With HSE06@PBE, we obtain for a nanosheet of Bi2Te2Se (both in-plane lattice constants changed by -0.75%) a calculated E_g of 1.32 eV.
Calculations on CrMoO6 in Amm2 (biaxial ε_∥ = +0.75%, (001) plane) with DFT-HSE06 yield a calculated minimum direct band gap of 3.364 eV.